elemental silicon, Re_i, charge 0, spin 1/2, about D2 symmetry, nucleus: Si with 4 Si at 2.35 to 2.39 Å and 1 Re at 2.72 Å, 2.72 Å from the atom with the most spin, mean of 2 alike, the lower in axial coupling's size of 2 such
functional: HSE06
remark: rough, as it's sensitive to the k-mesh; the isotropic part lacks core polarization
²⁹Si principal hyperfine coupling constant (smallest in magnitude): 11.7 MHz
²⁹Si principal hyperfine coupling constant (intermediate in magnitude): 13.3 MHz
largest-magnitude principal value of the ²⁹Si hyperfine tensor: 14.0 MHz

low quartz (silicon(IV) oxide), S_O–O_i pair, charge -1, spin 1/2, about C1 symmetry, nucleus: Si with 4 O at 1.64 to 1.77 Å and 1 S at 2.09 Å, 2.09 Å from the atom with the most spin
functional: HSE06
remark: this charge is never the stable one; the isotropic part lacks core polarization
²⁹Si principal hyperfine coupling constant (smallest in magnitude): 12.2 MHz
²⁹Si principal hyperfine coupling constant (intermediate in magnitude): 14.7 MHz
largest-magnitude principal value of the ²⁹Si hyperfine tensor: 15.4 MHz

zinc-blende carborundum, Co_Si, 3C polytype, charge 0, spin 1/2, about Cs symmetry, nucleus: Si with 4 C at 1.88 to 1.90 Å, 3.08 Å from the atom with the most spin, mean of 2 alike, the lower in isotropic coupling's size of 2 such
functional: HSE06
remark: the isotropic part lacks core polarization
²⁹Si principal hyperfine coupling constant (smallest in magnitude): -8.33 MHz
²⁹Si principal hyperfine coupling constant (intermediate in magnitude): -9.56 MHz
largest-magnitude principal value of the ²⁹Si hyperfine tensor: -11.4 MHz